Relaxed structures from a DFT study of a Ga vacancy near the interface of SiO2 on GaN(1-100)

They can include metastable forms and reference structures, such as a clean host or a free molecule. Learned potentials proposed many of the starting structures, and made any amorphous part.

A periodic cell (Ga79H4N80O70Si35, charge +1, net moment 4 μB), relaxed in HSE06:
268
Lattice="12.7344 0 0 0 10.3688 0 -0.7418 0.9081 25.2844" pbc="T T T"
N 10.879 4.71 0.389
Ga 10.834 2.749 0.52
Ga 1.474 2.828 0.636
N 1.413 4.767 0.637
N 4.576 4.84 0.629
Ga 10.918 7.939 0.632
Ga 1.415 8.044 0.584
N 10.842 9.886 0.629
N 1.478 10.028 0.591
N 7.715 4.616 0.689
Ga 7.732 8.024 0.69
Ga 4.612 2.887 0.79
Ga 4.558 8.063 0.799
N 4.624 10.018 0.824
Ga 7.722 2.702 0.92
N 7.697 9.993 0.9
N 12.515 2.114 1.262
Ga 12.478 5.448 1.363
Ga 12.521 0.184 1.464
Ga 9.332 5.377 1.528
Ga 6.173 5.434 1.644
Ga 2.98 5.497 1.587
N 9.342 7.317 1.619
N 12.551 7.397 1.569
Ga 9.346 0.214 1.71
Ga 2.991 0.282 1.684
N 2.99 2.241 1.676
N 9.407 2.164 1.709
N 2.924 7.429 1.673
N 6.161 7.375 1.687
Ga 6.149 0.27 1.832
N 6.117 2.21 1.829
N 12.509 5.061 3.309
N 2.979 4.824 3.428
N 9.348 4.787 3.407
Ga 12.535 7.996 3.417
N 12.529 9.991 3.358
Ga 3.013 2.884 3.474
Ga 9.343 2.851 3.484
N 6.157 4.807 3.486
Ga 2.957 8.029 3.499
Ga 6.161 8.006 3.523
Ga 9.341 7.971 3.456
N 9.349 9.926 3.51
N 2.973 9.983 3.491
Ga 6.157 2.86 3.601
N 6.151 9.955 3.606
Ga 1.354 0.198 4.372
Ga 10.962 0.166 4.381
N 7.777 2.193 4.444
Ga 7.762 5.429 4.395
Ga 10.907 5.438 4.368
Ga 1.397 5.453 4.364
Ga 4.563 5.452 4.407
N 1.365 7.403 4.417
N 4.545 7.393 4.426
N 7.764 7.37 4.42
N 10.954 7.389 4.39
Ga 4.545 0.25 4.459
Ga 7.772 0.229 4.452
N 1.574 2.127 4.52
N 4.55 2.208 4.457
N 10.748 2.093 4.554
N 1.364 4.806 6.196
N 4.561 4.8 6.237
N 7.765 4.788 6.229
N 10.941 4.799 6.202
N 1.367 9.971 6.219
N 10.956 9.957 6.23
Ga 4.559 2.846 6.28
Ga 7.767 2.834 6.276
Ga 1.364 2.867 6.293
Ga 10.941 2.86 6.312
Ga 1.375 8.02 6.269
Ga 4.55 8.023 6.273
Ga 7.76 8.014 6.263
Ga 10.956 8.007 6.252
N 4.546 9.975 6.272
N 7.763 9.967 6.272
N 2.962 2.2 7.163
N 6.165 2.199 7.164
N 9.349 2.195 7.2
N 12.521 2.197 7.174
Ga 2.964 5.44 7.153
Ga 6.168 5.431 7.159
Ga 9.348 5.427 7.169
Ga 12.52 5.442 7.164
N -0.197 7.385 7.209
N 2.958 7.389 7.204
N 6.151 7.381 7.167
N 9.365 7.375 7.16
Ga -0.205 10.604 7.17
Ga 2.951 10.61 7.172
Ga 6.153 10.609 7.167
Ga 9.364 10.604 7.167
Ga -0.223 2.838 9.013
Ga 2.968 2.839 8.995
Ga 6.167 2.841 9.001
Ga 9.338 2.836 9.048
N -0.22 4.794 8.993
N 2.956 4.796 8.974
N 6.172 4.794 8.991
N 9.355 4.785 9
Ga 6.145 8.016 9.013
Ga 9.371 8.016 8.999
N -0.204 9.968 8.994
N 2.957 9.971 8.993
N 6.147 9.966 8.983
N 9.355 9.972 8.991
Ga -0.178 8.02 9.073
Ga 2.959 8.026 9.07
N 1.373 2.178 9.869
N 4.571 2.184 9.873
N 10.933 2.2 9.95
Ga 4.562 5.441 9.885
Ga 7.767 5.406 9.946
Ga 1.372 5.457 9.919
N 7.765 7.359 9.862
Ga 1.381 10.58 9.948
Ga 4.554 10.591 9.916
Ga 7.738 10.622 9.882
Ga 10.946 10.607 9.92
N 7.738 2.21 9.959
Ga 10.93 5.415 9.962
N 4.553 7.39 9.981
N 10.954 7.368 9.954
N 1.402 7.401 10.081
Ga 4.557 2.843 11.678
Ga 1.378 2.869 11.652
N 1.362 4.831 11.72
N 4.562 4.799 11.681
Ga 7.773 8.032 11.652
N 4.533 9.955 11.729
N 7.722 9.976 11.674
N 10.949 9.951 11.728
Ga 7.712 2.831 11.828
Ga 10.941 2.847 11.794
N 7.787 4.773 11.798
N 10.907 4.795 11.806
Ga 10.959 8.003 11.783
N 1.386 9.929 11.763
Ga 4.577 8.021 11.855
Ga 1.414 8.011 12.03
N 2.952 2.222 12.522
N -0.163 2.144 12.616
N 9.337 2.143 12.646
N 6.251 7.329 12.609
N 9.321 7.419 12.649
Ga 9.325 10.578 12.599
N 6.092 2.135 12.729
Ga 2.986 5.407 12.662
Ga 6.147 5.374 12.659
Ga -0.202 10.544 12.7
Ga 6.135 10.541 12.672
Ga 2.963 10.612 12.724
Ga -0.213 5.367 12.757
Ga 9.341 5.439 12.816
N -0.241 7.32 12.908
N 3.102 7.364 13.104
H 9.365 2.413 13.629
Si 2.893 2.855 14.167
O 2.881 4.439 14.155
O 5.984 4.399 14.18
O 6.096 9.528 14.186
O 9.159 9.768 14.189
H 2.886 10.271 14.204
Si 0.038 2.757 14.25
Si 5.753 2.831 14.337
O -0.184 4.336 14.251
Si 6.374 7.959 14.257
Si 9.217 8.176 14.258
O -0.227 9.608 14.267
Si 12.149 8.073 14.517
O 9.458 5.03 14.586
O 1.507 2.291 14.781
O 4.269 2.345 14.819
O 5.211 7.068 14.938
Si 3.637 7.477 14.89
O 7.83 7.594 14.887
O 10.605 7.75 14.934
O 11.647 1.928 15.052
O 6.66 2.148 15.447
O 3.696 8.91 15.682
O 2.852 6.445 15.844
O 0.162 7.381 15.758
Si 9.351 4.712 16.158
O 7.891 4.138 16.504
Si 11.361 2.301 16.595
O 10.375 3.544 16.595
Si 7.266 2.706 16.83
O 8.246 1.487 17.144
O 9.602 5.88 17.241
O 0.026 2.728 17.26
Si 3.897 9.16 17.288
O 10.775 1.038 17.404
Si 0.096 7.583 17.377
Si 2.784 6.413 17.475
O 0.399 9.158 17.581
O 2.793 10.289 17.645
O 1.244 6.584 17.931
O 3.627 7.707 17.963
O 5.282 9.626 18.008
O 6.306 2.963 18.084
Si 9.362 1.079 18.191
O 3.418 5.098 18.158
O 11.479 7.284 18.184
Si 1.439 9.988 18.478
Si 10.112 6.544 18.613
Si 0.433 2.506 18.804
O 9.033 10.026 18.794
O 0.813 0.968 19.055
O 1.645 3.464 19.116
O 8.938 7.516 19.135
O 9.418 2.231 19.328
Si 3.102 4.026 19.338
O 4.152 2.814 19.384
Si 5.733 2.561 19.527
Si 5.628 9.85 19.602
O 1.837 9.015 19.679
O 6.035 1.021 19.847
O 11.954 2.937 19.758
Si 8.552 8.906 19.831
O 10.425 5.602 19.919
O 6.941 8.99 20.045
Si 10.601 2.393 20.42
O 4.316 9.558 20.527
O 6.375 3.417 20.752
O 3.127 4.676 20.809
Si 2.918 8.778 20.83
O 3.306 7.234 20.916
O 10.901 0.916 20.967
O 8.157 5.324 21.152
O 5.474 5.827 21.235
O 9.424 9.101 21.202
Si 9.757 5.075 21.301
O 10.093 3.5 21.475
Si 6.684 4.789 21.537
Si 3.874 5.887 21.522
O 12.057 8.98 21.771
Si 10.714 9.907 21.776
O 2.064 9.149 22.143
O 10.331 5.764 22.692
Si 0.583 9.279 22.777
O 3.482 5.795 23.107
O 0.312 10.862 23.12
O 6.706 4.691 23.168
O 10.523 10.404 23.301
O 2.638 0.884 23.84
O 8.201 11.02 23.819
O 8.261 6.638 23.945
O 5.428 11.071 23.889
Si 9.863 6.477 24.069
O 5.625 6.833 24.139
O 0.552 8.418 24.145
Si 1.108 1.279 24.245
Si 6.896 5.871 24.239
Si 9.732 1.018 24.26
O 10.054 2.587 24.323
O 0.816 2.847 24.341
Si 4.035 6.626 24.359
O 10.457 7.915 24.371
Si 6.859 1.165 24.536
Si 4.034 1.302 24.495
O 4.076 2.895 24.542
O 3.466 8.098 24.53
H 7.032 8.739 24.462
O 6.966 2.737 24.651
H 0.727 6.013 24.957

A periodic cell (Ga79H4N80O70Si35, net moment 3 μB), relaxed in HSE06:
268
Lattice="12.7344 0 0 0 10.3688 0 -0.7418 0.9081 25.2844" pbc="T T T"
N 10.881 4.707 0.398
Ga 10.847 2.741 0.552
N 4.576 4.835 0.632
Ga 10.925 7.932 0.646
Ga 1.404 8.038 0.598
N 10.843 9.882 0.636
N 1.474 10.024 0.599
Ga 1.456 2.814 0.669
N 7.714 4.611 0.695
N 1.411 4.755 0.652
Ga 7.735 8.018 0.702
Ga 4.604 2.878 0.804
Ga 4.554 8.057 0.809
N 4.624 10.011 0.831
Ga 7.725 2.695 0.936
N 7.697 9.986 0.907
N 12.511 2.114 1.307
Ga 12.481 5.419 1.415
Ga 12.52 0.193 1.494
Ga 9.335 5.368 1.544
Ga 2.974 5.486 1.599
N 9.342 7.311 1.626
N 12.55 7.379 1.572
Ga 9.348 0.21 1.721
Ga 2.988 0.278 1.695
N 2.992 2.232 1.683
N 9.401 2.157 1.714
Ga 6.172 5.427 1.653
N 2.922 7.422 1.675
N 6.159 7.369 1.691
Ga 6.148 0.266 1.841
N 6.115 2.205 1.833
N 12.508 4.992 3.326
N 2.981 4.814 3.433
N 9.346 4.778 3.412
Ga 12.534 7.981 3.424
N 12.529 9.959 3.364
Ga 9.394 2.833 3.502
Ga 2.966 2.866 3.492
N 6.156 4.803 3.492
Ga 2.945 8.024 3.506
Ga 6.161 8.002 3.529
Ga 9.352 7.969 3.467
N 9.357 9.924 3.519
N 2.966 9.978 3.498
Ga 6.155 2.853 3.608
N 6.151 9.951 3.613
Ga 1.339 0.239 4.365
Ga 10.978 0.214 4.375
N 7.782 2.191 4.44
Ga 1.374 5.417 4.354
Ga 4.555 5.443 4.404
Ga 7.769 5.421 4.392
Ga 10.929 5.404 4.36
N 1.364 7.379 4.419
N 4.543 7.388 4.427
N 7.765 7.365 4.422
N 10.954 7.367 4.394
Ga 7.78 0.232 4.451
Ga 4.537 0.251 4.458
N 1.494 2.149 4.478
N 10.838 2.122 4.507
N 4.543 2.206 4.455
Ga 1.352 2.846 6.246
N 1.366 4.796 6.202
N 4.561 4.796 6.24
N 7.765 4.785 6.232
N 10.939 4.789 6.209
Ga 10.957 8.005 6.239
N 1.365 9.967 6.215
N 10.957 9.954 6.226
Ga 4.551 2.84 6.274
Ga 7.775 2.828 6.268
Ga 10.953 2.838 6.262
Ga 1.372 8.016 6.256
Ga 4.548 8.02 6.269
Ga 7.762 8.012 6.259
N 4.545 9.971 6.274
N 7.764 9.964 6.274
Ga 2.956 5.433 7.144
N 2.956 2.199 7.162
N 6.166 2.198 7.161
N 9.355 2.194 7.199
N 12.521 2.191 7.177
Ga 6.168 5.427 7.151
Ga 9.355 5.421 7.16
Ga 12.519 5.431 7.154
N -0.197 7.378 7.208
N 2.956 7.385 7.204
N 6.151 7.379 7.166
N 9.366 7.372 7.159
Ga -0.205 10.603 7.16
Ga 2.944 10.612 7.16
Ga 6.153 10.608 7.159
Ga 9.371 10.607 7.155
Ga -0.222 2.835 8.996
Ga 2.964 2.837 8.979
Ga 6.168 2.84 8.991
Ga 9.342 2.834 9.031
N -0.219 4.793 8.995
N 2.956 4.796 8.976
N 6.172 4.794 8.992
N 9.354 4.785 9.002
Ga 6.145 8.016 9.005
Ga 9.372 8.017 8.988
N -0.203 9.965 8.994
N 2.956 9.971 8.991
N 6.147 9.966 8.981
N 9.356 9.972 8.989
Ga -0.179 8.017 9.06
Ga 2.958 8.026 9.059
N 1.372 2.178 9.869
N 4.571 2.186 9.87
N 10.934 2.2 9.949
Ga 4.561 5.441 9.876
Ga 7.769 5.406 9.937
Ga 1.372 5.456 9.911
N 7.766 7.36 9.86
Ga 1.381 10.581 9.938
Ga 4.552 10.593 9.905
Ga 7.74 10.623 9.871
Ga 10.947 10.609 9.91
N 7.739 2.211 9.956
Ga 10.931 5.413 9.954
N 4.552 7.391 9.979
N 10.954 7.368 9.952
N 1.402 7.4 10.081
Ga 1.378 2.871 11.643
Ga 7.774 8.035 11.644
Ga 4.556 2.845 11.668
N 1.362 4.834 11.72
N 4.563 4.803 11.678
N 4.534 9.958 11.725
N 7.723 9.979 11.67
N 10.949 9.954 11.725
Ga 7.714 2.833 11.816
Ga 10.941 2.848 11.784
N 7.788 4.776 11.797
N 10.907 4.797 11.806
Ga 4.577 8.024 11.844
Ga 10.959 8.006 11.773
N 1.387 9.932 11.76
Ga 1.412 8.013 12.015
N 2.953 2.227 12.52
N -0.162 2.147 12.615
N 9.337 2.146 12.642
N 6.252 7.332 12.607
N 9.321 7.423 12.646
Ga 9.326 10.582 12.589
N 6.092 2.139 12.725
Ga 2.986 5.41 12.655
Ga 6.148 5.376 12.651
Ga -0.201 10.546 12.692
Ga 6.135 10.545 12.662
Ga 2.963 10.615 12.715
Ga -0.212 5.369 12.751
Ga 9.342 5.442 12.809
N -0.241 7.324 12.906
N 3.104 7.367 13.103
H 9.364 2.415 13.625
Si 0.041 2.762 14.244
Si 2.895 2.86 14.161
O 2.885 4.444 14.153
O 5.986 4.405 14.177
O 6.097 9.534 14.182
O 9.161 9.773 14.184
H 2.889 10.28 14.198
Si 5.754 2.837 14.329
O -0.184 4.34 14.25
Si 6.375 7.965 14.251
Si 9.217 8.181 14.251
O -0.227 9.613 14.265
Si 12.149 8.077 14.51
O 9.456 5.043 14.588
O 1.51 2.3 14.781
O 4.272 2.352 14.818
O 5.214 7.077 14.94
Si 3.638 7.48 14.881
O 7.831 7.603 14.885
O 10.605 7.757 14.933
O 11.653 1.932 15.054
O 6.663 2.159 15.443
O 3.693 8.913 15.679
O 2.853 6.449 15.838
O 0.159 7.387 15.755
Si 9.352 4.721 16.157
O 7.892 4.15 16.509
Si 11.362 2.307 16.593
O 10.373 3.548 16.59
Si 7.263 2.719 16.827
O 8.243 1.501 17.149
O 9.607 5.883 17.247
O 0.024 2.735 17.265
Si 3.898 9.161 17.284
O 10.771 1.045 17.401
Si 0.097 7.587 17.373
Si 2.785 6.416 17.468
O 0.402 9.161 17.58
O 2.796 10.291 17.644
O 1.245 6.587 17.925
O 3.629 7.708 17.959
O 5.284 9.627 18.004
O 6.295 2.975 18.076
Si 9.361 1.092 18.193
O 3.417 5.099 18.151
O 11.483 7.289 18.186
Si 1.442 9.989 18.479
Si 10.115 6.55 18.619
Si 0.435 2.509 18.807
O 9.028 10.039 18.795
O 0.815 0.969 19.053
O 1.65 3.463 19.113
O 8.941 7.529 19.132
O 9.423 2.245 19.327
Si 3.103 4.037 19.34
O 4.155 2.828 19.396
Si 5.737 2.571 19.525
Si 5.629 9.858 19.598
O 1.844 9.013 19.676
O 6.04 1.029 19.832
O 11.96 2.941 19.763
Si 8.555 8.916 19.833
O 10.427 5.615 19.928
O 6.942 8.997 20.043
Si 10.603 2.401 20.425
O 4.314 9.576 20.521
O 6.391 3.42 20.746
O 3.115 4.699 20.803
Si 2.921 8.788 20.836
O 3.327 7.25 20.922
O 10.899 0.92 20.959
O 8.161 5.33 21.153
O 5.474 5.818 21.23
O 9.426 9.11 21.201
Si 9.761 5.087 21.314
O 10.096 3.509 21.476
Si 6.69 4.789 21.544
Si 3.877 5.895 21.53
O 12.059 8.993 21.774
Si 10.715 9.917 21.786
O 2.061 9.16 22.14
O 10.338 5.77 22.7
Si 0.583 9.292 22.787
O 3.479 5.798 23.108
O 0.315 10.874 23.123
O 6.708 4.681 23.168
O 10.52 10.422 23.301
O 2.637 0.88 23.848
O 8.199 11.022 23.826
O 8.262 6.618 23.941
O 5.426 11.068 23.894
Si 9.865 6.473 24.09
O 5.626 6.817 24.13
O 0.554 8.427 24.146
Si 9.73 1.023 24.278
Si 1.107 1.282 24.263
O 10.045 2.593 24.336
Si 6.897 5.858 24.25
O 0.824 2.85 24.356
Si 4.037 6.621 24.37
O 10.439 7.923 24.367
Si 6.857 1.163 24.548
Si 4.032 1.298 24.507
O 4.074 2.89 24.549
O 3.476 8.097 24.53
H 7.029 8.727 24.473
O 6.952 2.735 24.66
H 0.716 5.998 24.972

A periodic cell (Ga79H4N80O70Si35, net moment 1 μB), relaxed in HSE06:
268
Lattice="12.7344 0 0 0 10.3688 0 -0.7418 0.9081 25.2844" pbc="T T T"
N 10.878 4.706 0.396
Ga 10.831 2.741 0.546
Ga 1.469 2.82 0.646
N 1.412 4.76 0.643
N 4.576 4.837 0.631
Ga 10.918 7.935 0.646
Ga 1.407 8.041 0.596
N 10.842 9.883 0.634
N 1.477 10.026 0.594
N 7.714 4.612 0.696
Ga 7.737 8.02 0.703
Ga 4.612 2.88 0.799
Ga 4.558 8.06 0.808
N 4.624 10.015 0.83
Ga 7.73 2.697 0.95
N 7.697 9.988 0.907
N 12.517 2.107 1.264
Ga 12.477 5.436 1.384
Ga 12.518 0.182 1.492
Ga 9.332 5.367 1.553
Ga 2.976 5.491 1.595
N 9.342 7.312 1.628
N 12.55 7.386 1.571
Ga 9.348 0.213 1.728
Ga 2.989 0.278 1.694
N 2.99 2.236 1.678
N 9.403 2.158 1.72
Ga 6.173 5.429 1.655
N 2.924 7.424 1.674
N 6.16 7.371 1.691
Ga 6.15 0.267 1.843
N 6.112 2.207 1.835
N 12.51 5.041 3.315
N 2.979 4.818 3.431
N 9.345 4.773 3.413
Ga 12.526 7.995 3.426
N 12.528 9.968 3.361
Ga 9.439 2.812 3.534
Ga 3 2.877 3.48
N 6.155 4.803 3.491
Ga 2.951 8.025 3.505
Ga 6.166 8.003 3.531
Ga 9.354 7.978 3.471
N 9.361 9.927 3.521
N 2.971 9.978 3.496
Ga 6.166 2.853 3.612
N 6.153 9.951 3.613
Ga 1.337 0.204 4.368
Ga 10.97 0.285 4.383
N 7.777 2.193 4.439
Ga 1.387 5.436 4.364
Ga 4.561 5.446 4.407
Ga 7.773 5.417 4.393
Ga 10.913 5.405 4.37
N 1.364 7.389 4.418
N 4.544 7.389 4.427
N 7.767 7.364 4.422
N 10.955 7.367 4.393
Ga 4.543 0.248 4.46
Ga 7.785 0.238 4.452
N 1.56 2.122 4.512
N 4.544 2.205 4.457
N 10.925 2.167 4.462
Ga 10.943 2.816 6.214
N 1.362 4.796 6.2
N 4.559 4.796 6.24
N 7.763 4.783 6.233
N 10.936 4.787 6.21
Ga 10.955 8.013 6.237
N 1.365 9.964 6.219
N 10.957 9.956 6.224
Ga 4.555 2.841 6.278
Ga 7.78 2.824 6.267
Ga 1.346 2.851 6.278
Ga 1.37 8.015 6.264
Ga 4.549 8.02 6.271
Ga 7.763 8.012 6.259
N 4.545 9.971 6.275
N 7.764 9.963 6.274
Ga 2.957 5.433 7.147
N 2.957 2.198 7.163
N 6.164 2.197 7.163
N 9.352 2.195 7.207
N 12.515 2.191 7.178
Ga 6.17 5.426 7.152
Ga 9.356 5.417 7.16
Ga 12.508 5.429 7.154
N -0.199 7.377 7.209
N 2.956 7.384 7.205
N 6.15 7.378 7.167
N 9.366 7.37 7.159
Ga 2.945 10.609 7.164
Ga 6.156 10.609 7.16
Ga 9.372 10.612 7.155
Ga 12.523 10.604 7.161
Ga -0.231 2.834 8.995
Ga 2.963 2.836 8.985
Ga 6.168 2.838 8.992
Ga 9.34 2.833 9.029
N -0.221 4.793 8.996
N 2.954 4.794 8.976
N 6.17 4.793 8.992
N 9.352 4.785 9.004
Ga 6.145 8.016 9.005
Ga 9.371 8.016 8.987
N -0.205 9.964 8.995
N 2.955 9.97 8.992
N 6.146 9.966 8.982
N 9.354 9.97 8.99
Ga -0.182 8.017 9.061
Ga 2.956 8.025 9.062
N 1.369 2.178 9.869
N 4.569 2.184 9.872
Ga 4.56 5.44 9.877
Ga 7.768 5.406 9.938
Ga 1.368 5.454 9.912
N 7.764 7.359 9.861
Ga 1.378 10.581 9.938
Ga 4.552 10.592 9.907
Ga 7.739 10.624 9.872
Ga 10.944 10.608 9.911
N 7.736 2.211 9.96
N 10.93 2.199 9.953
Ga 10.928 5.412 9.954
N 4.551 7.39 9.98
N 10.952 7.367 9.953
N 1.401 7.399 10.081
Ga 1.375 2.87 11.644
Ga 7.772 8.035 11.644
Ga 4.555 2.845 11.67
N 1.36 4.833 11.72
N 4.561 4.802 11.679
N 4.532 9.958 11.726
N 7.721 9.979 11.671
N 10.948 9.953 11.726
Ga 7.712 2.832 11.817
Ga 10.939 2.847 11.785
N 7.785 4.775 11.799
N 10.905 4.796 11.807
Ga 4.576 8.023 11.845
Ga 10.956 8.005 11.774
N 1.385 9.931 11.761
Ga 1.41 8.012 12.015
N 2.95 2.227 12.521
N -0.164 2.146 12.617
N 9.335 2.146 12.645
N 6.25 7.332 12.608
N 9.319 7.422 12.647
Ga 9.324 10.581 12.591
N 6.09 2.138 12.727
Ga 2.984 5.409 12.655
Ga 6.146 5.375 12.652
Ga -0.203 10.545 12.693
Ga 6.134 10.544 12.663
Ga 2.961 10.614 12.716
Ga -0.215 5.368 12.751
Ga 9.34 5.441 12.81
N -0.243 7.323 12.907
N 3.103 7.366 13.104
H 9.362 2.414 13.628
Si 0.039 2.761 14.245
Si 2.893 2.86 14.162
O 2.882 4.444 14.154
O 5.983 4.405 14.179
O 6.095 9.533 14.184
O 9.159 9.773 14.186
H 2.887 10.28 14.198
Si 5.752 2.837 14.33
O -0.186 4.34 14.251
Si 6.374 7.965 14.252
Si 9.216 8.18 14.251
O -0.228 9.612 14.266
Si 12.147 8.076 14.51
O 9.452 5.041 14.588
O 1.507 2.299 14.783
O 4.269 2.352 14.82
O 5.212 7.077 14.941
Si 3.636 7.479 14.881
O 7.829 7.602 14.887
O 10.603 7.756 14.934
O 11.65 1.932 15.055
O 6.661 2.16 15.444
O 3.691 8.912 15.679
O 2.853 6.448 15.84
O 0.158 7.386 15.756
Si 9.348 4.721 16.157
O 7.888 4.151 16.513
Si 11.359 2.307 16.593
O 10.369 3.547 16.591
Si 7.259 2.719 16.828
O 8.238 1.5 17.152
O 9.607 5.883 17.247
O 0.02 2.736 17.266
Si 3.896 9.161 17.283
O 10.769 1.044 17.401
Si 0.095 7.587 17.373
Si 2.784 6.416 17.47
O 0.399 9.161 17.581
O 2.794 10.292 17.644
O 1.244 6.588 17.926
O 3.627 7.709 17.961
O 5.282 9.627 18.004
O 6.29 2.974 18.076
Si 9.359 1.091 18.193
O 3.416 5.1 18.154
O 11.481 7.289 18.187
Si 1.44 9.989 18.478
Si 10.114 6.549 18.619
Si 0.432 2.509 18.807
O 9.028 10.036 18.795
O 0.813 0.97 19.053
O 1.647 3.465 19.113
O 8.939 7.526 19.133
O 9.422 2.242 19.329
Si 3.1 4.036 19.342
O 4.151 2.826 19.398
Si 5.734 2.57 19.526
Si 5.627 9.857 19.598
O 1.841 9.015 19.676
O 6.036 1.028 19.834
O 11.958 2.94 19.766
Si 8.553 8.915 19.832
O 10.425 5.613 19.927
O 6.94 8.996 20.042
Si 10.602 2.399 20.426
O 4.312 9.574 20.522
O 6.388 3.419 20.747
O 3.112 4.696 20.807
Si 2.919 8.785 20.834
O 3.325 7.247 20.917
O 10.899 0.918 20.961
O 8.158 5.329 21.152
O 5.472 5.816 21.232
O 9.424 9.109 21.201
Si 9.758 5.085 21.313
O 10.095 3.508 21.477
Si 6.688 4.787 21.545
Si 3.875 5.894 21.53
O 12.056 8.988 21.774
Si 10.713 9.915 21.785
O 2.059 9.152 22.14
O 10.335 5.77 22.699
Si 0.581 9.285 22.786
O 3.476 5.801 23.108
O 0.315 10.868 23.121
O 6.708 4.681 23.169
O 10.518 10.418 23.302
O 2.639 0.876 23.843
O 8.197 11.029 23.825
O 8.259 6.62 23.939
O 5.427 11.073 23.893
Si 9.861 6.473 24.087
O 5.625 6.817 24.13
O 0.553 8.422 24.147
Si 9.729 1.023 24.276
Si 1.11 1.278 24.257
O 10.049 2.592 24.33
O 0.827 2.847 24.343
Si 6.896 5.857 24.252
Si 4.037 6.624 24.369
O 10.442 7.919 24.37
Si 4.033 1.299 24.505
O 4.066 2.892 24.544
O 3.476 8.1 24.53
H 7.03 8.728 24.474
Si 6.857 1.169 24.551
O 6.949 2.74 24.669
H 0.723 6.007 24.964
